DFT results

Compound & Space group & Case & Method & Remark & Result \\
\hline
Fe7Al4Ge6 & Im-3m & Mn substituting for Fe (6-fold site), 1 in 14 & PBEsol & - & DOS within ~0.4 eV of E$_F$ 0.645 states/eV per atom; spin polarization near E$_F$ -56.07 %; largest single-site spin moment (m$_{max}$) 1.657 Bohr magnetons \\
wolframite-type MgWO$_4$ & P2/c & Bi on the W site, 1 of 8 replaced & PBEsol & doubtful: two programs disagree under PBEsol & ΔE$_{sub}$ 7.98 eV \\